Simulation summary

At the RPBE//rev-vdW-DF2 level, the reaction Ru(CH2CHCH2)2(cod)(g) + 9 H2(g) → Ru(s) + 4 C2H4(g) + 6 CH4(g) (cod: 1,5-cyclooctadiene) (remark: this method missed its lab check, putting depositions too far uphill) shows an E_elec(products) − E_elec(reactants) of -7.42 eV, a thermodynamic driving force as ΔG of reaction at 200 °C, each gas at 1 bar of -7.80 eV, a thermodynamic driving force as ΔG of reaction at 300 °C, each gas at 1 bar of -8.10 eV and a thermodynamic driving force as ΔG of reaction at 400 °C, each gas at 1 bar of -8.36 eV.
At the HSE06 level, a defect pair of a gallium antisite on the zinc site and an oxygen interstitial in monoclinic ZnGaInO₄ (P2/m, monoclinic) (Ga and Zn ordered in rows, charge 0, spin 1/2, about C1 symmetry, nucleus: Zn with 6 O at 2.00 to 2.29 Å, 2.29 Å from the atom with the most spin) (remark: this charge is never the stable one; the isotropic part lacks core polarization) shows an isotropic hyperfine coupling constant of ⁶⁷Zn of -10.7 MHz and a b(⁶⁷Zn) (hyperfine convention A∥ = a + 2b) of 2.13 MHz.
At the r2SCAN with semicore states level, an In atom (bonded to 5 O at 2.05 to 2.39 Å) in amorphous In-Ga oxide (In:Ga = 2:1) (defect-free, quenched sample 2) (remark: such values missed their lab check, which had only other elements; a learned potential made the glass; the sign means little, as η is near 1) shows a ¹¹⁵In NMR quadrupolar coupling parameter C_Q of -302 MHz.
At the B2GP-PLYP-D3(BJ)//ωB97X-D3(BJ) level, the gas-phase dissociative ionization e⁻ + ZnMe(nPr) → Zn(nPr) + CH3⁺ + 2 e⁻ (remark: not checked against measurements) shows a 0 K thermochemical limit for the reaction of 12.77 eV.
At the transition-state theory with Eckart tunneling on PBE0-D3(BJ)//ωB97X-D3(BJ) level, the gas-phase addition of CH₃OH to MoO₂Br₂ to form MoO(CH₃O)(OH)Br₂ (remark: not checked against measurements; may be far slower at low pressure) shows a log10(k∞/cm³ molecule⁻¹ s⁻¹) at 100 °C of -22.7, a log10(k∞/cm³ molecule⁻¹ s⁻¹) at 200 °C of -21.1, a log10(k∞/cm³ molecule⁻¹ s⁻¹) at 300 °C of -20.0 and a log10(k∞/cm³ molecule⁻¹ s⁻¹) at 400 °C of -19.1.
At the optB88-vdW//rev-vdW-DF2 level, CH₂C(C)NC* → CH₂CC* + CN* on Co/Si-terminated CoSi(100) (remark: the same calculation in rev-vdW-DF2 missed its lab check) shows a forward activation barrier from the adsorbed reactant of 0.95 eV.
According to harmonic transition-state theory on r2SCAN+rVV10//rev-vdW-DF2, the step in which adsorbed HCOOH and adsorbed O react to give adsorbed HCOO and adsorbed OH on W(110) (remark: the same calculation in rev-vdW-DF2 missed its lab check on barriers) has a log10 of the site-normalized forward rate constant in s⁻¹ at unit coverages, 200 °C of 9.9, a log10 of the site-normalized forward rate constant in s⁻¹ at unit coverages, 300 °C of 10.4, a log10 of the site-normalized forward rate constant in s⁻¹ at unit coverages, 400 °C of 10.8 and a log10(k_rev/s⁻¹) at 300 °C, per site at unit coverages of 11.6.
According to ωB97M-V//ωB97X-D3(BJ), the entrance-channel complex of the gas-phase NbF₅ + SiH₃N(CH₃)₂ → Nb(N(CH₃)₂)F₄ + SiH₃F exchange reaction (singlet state) (remark: not checked against measurements) has a ΔH_298 with respect to the isolated reactants of -110.6 kJ mol⁻¹.
According to r2SCAN+rVV10, orthorhombic Pca2_1 HfO₂ with Gd and Ti on 12.5% and 6.25% of the cation sites and compensating V_O on 3.12% of the O sites (zero pressure, one Hf₂₆Gd₄Ti₂O₆₂ SQS) (remark: not checked against measurements; the polar phase is strongly distorted) has a VRH bulk modulus of 216 GPa and a shear modulus (Voigt–Reuss–Hill average) of 96 GPa.
At the rev-vdW-DF2 on r2SCAN+rVV10 geometries level, the reaction Si-CH3 + NH3 → Si-NH2 + CH4 of one molecule with one Si-CH3 bond in Si₄₀C₄₄H₆₀ model of a-SiC:H at 42 at% H (for one 1.85 Å bond chosen for a low-energy transition state, attacked Si bonded to 4 C, leaving C bonded to 3 H and 1 Si at 105°, 111° and 116° to that bond) (remark: barely checked against measurements; the glass is a bond-switching model; probably about 0.2 eV too low, to judge by coupled cluster on molecules) shows a transition-state energy relative to the gas-phase molecule and pristine glass of 1.76 eV and a reaction barrier measured from the molecule's most stable state beside the bond of 1.87 eV.
At the binary-encounter-Bethe (BEB) theory on Hartree-Fock orbitals with an ωB97M-V threshold level, gaseous OsBr (name: osmium monobromide) (remark: not checked against measurements; its ionization threshold is unsure; Hartree-Fock's electronic state may differ from DFT's) shows a total electron-impact ionization cross section at the peak of 10.1 Å² and an E(σ_max) for electron-impact ionization of 62 eV.
At the r²SCAN level, N dopant in an interstitial position at the Σ5 [001](310) symmetric tilt grain boundary in NiAl of CsCl type (solute concentration at the boundary of 1 atom/0.78 nm²) (remark: not checked against measurements; the host has moments that may be an artifact) shows a Rice-Wang change in work of separation per solute atom, solute at its most stable site on either fracture surface (negative if embrittling) of -1.13 eV, a change in work of separation per unit area (solute at its most stable site on either fracture surface) of -0.23 J/m^2 and a surface binding energy of the solute with respect to an interstitial site in bulk NiAl, most stable site on either fracture surface, negative for binding of -2.51 eV.